First-principles data

Formula & Symmetry & Theory & Remark & Result & lab value \\
\hline
Co4O5Zn & I-4 & r2SCAN+U & - & E(lowest non-FM order) − E(FM) -64 meV per magnetic atom & - \\
ordered Sn0.5Ge0.5S & Pmn21 & r2SCAN+rVV10 & - & net spin moment 0.00 μB per atom & - \\
CuGaMnS3 & Cm & r2SCAN & - & mean atomic volume 19.5 A^3/atom & - \\
CaCdSn & Pnma & r2SCAN+rVV10 & - & net spin moment 0.00 μB per atom & - \\
antimony(III) iodide (SbI3) & Pnma & r2SCAN+rVV10 & - & computed direct gap E_g^dir 1.47 eV & SbI3 (R-3): band gap = 2.3 eV \\
CdLaOSb & P4/nmm & r2SCAN+rVV10 & - & mass density 7.11 g/cm3; formation energy with respect to competing phases -45 meV/atom; cohesive energy (E_coh) 4.74 eV/atom & - \\
Ruddlesden–Popper Sr3Ti2O7 & I4/mmm & r2SCANh & - & net spin moment 0.00 μB per atom & - \\
F6K2NaW & Fm-3m & r2SCAN & the magnetic order is undecided & net spin moment 0.00 μB per atom & - \\